Crystal & Symmetry & Case & Theory & DOS near E_F (about ±0.2 eV) [states/eV per atom] \\
\hline
rhombohedral Mo3Sb2 & R-3m, No. 166 & at 6 GPa & RPBE & 0.758 \\